Calculated properties

[GGA-PBEsol] H diffusion along the Σ11 symmetric tilt grain boundary of fcc Al with boundary plane (113) and tilt axis [1-10] (remark: the same calculation in r2SCAN missed its lab check): segregation energy referenced to the solute's lowest-energy site in bulk Al (negative values favor segregation) = -0.15 eV